DFT results

Q: What does DFT-r2SCAN give for CsLiSnS2 (C2/m)?
A: The ε_∞ (isotropic average) is 4.732 and the polarization-averaged long-wavelength refractive index is 2.175.

Q: What does DFT-PBEsol give for monoclinic Zn₂TeSe (Cm) (remark: doubtful)?
A: The ε_∞ (isotropic average) is 6.935 and the polarization-averaged long-wavelength refractive index is 2.634.